DFT results

orthorhombic MnTi₂Si₆ (C222) by r2SCAN => volumetric mass density 4.43 g/cm³, energy above the convex hull of competing phases 67 meV per atom, cohesive energy of the solid 4.88 eV atom⁻¹, electronic DOS g(E_F) 0.36 per eV per atom
I-copper tungsten sulfide by HSEsol => volume per atom 20.5 Å³/atom
orthorhombic InLa₂Se₄Cl (Pmc2₁) by r2SCAN+rVV10 => volumetric mass density 5.90 g/cm³, energy above the convex hull of competing phases 73 meV per atom, cohesive energy of the solid 4.76 eV atom⁻¹
cubic IrTaSi (F-43m), compare: structure by RPBE => DFT-RPBE band gap energy E_g 0.83 eV